DFT results

V2FePd (P4/mmm, no. 123), neutral vacancy on the iron sublattice, 32-atom supercell, referenced to the pure elements by PW91 (remark: doubtful: it includes the strain energy of another functional's geometry) → defect formation energy 2.1 eV